Calculated properties

SrBiBS4 (C2/m) was studied in HSE06, where its calculated band gap equals 2.38 eV.
CaAl2Si3O10·2H2O (Cc) was studied in r2SCAN, where its mean Bader basin volume (Ca) equals 13.1 Å³, its mean Bader basin volume (Al) equals 3.5 Å³, its mean Bader basin volume (H) equals 1.9 Å³, its mean Bader basin volume (Si) equals 2.7 Å³ and its mean Bader basin volume (O) equals 18.6 Å³.
Within r2SCAN, VCoPt14 (P4/mmm) is found to have a net moment of 0.17 μB per atom.
Within r2SCAN, Sr2EuMoO6 (C2/m) is found to have a nearest neighbours (Mo–O) of 1.95 Å, a nearest neighbours (Eu–O) of 2.32 Å and a nearest neighbours (Sr–O) of 2.51 Å.